compound, space group, case, theory, remark, result
monoclinic molybdenum diphosphide, "C2/m, #12", at 6 GPa, GGA-PBEsol, without LO-TO splitting, highest phonon wavenumber at q = 0 (without LO–TO splitting) 506 cm^-1
cubic ScZrRuFe, "F-43m, #216", -, MN12-L, -, density of states N(E) averaged over approximately E_F ± 0.2 eV 0.432 states/eV per atom; Fermi velocity averaged over the Fermi surface 6.353 10⁵ m/s